Simulation summary

amorphous InGaZnO₄ with an O vacancy, sample-averaged; DFT-HSE06 (remark: a learned potential made the glass; not checked against measurements; the RPA puts such levels lower in energy); CTL (+2/0) depth from the CBM, most stable site at each charge: -0.20 eV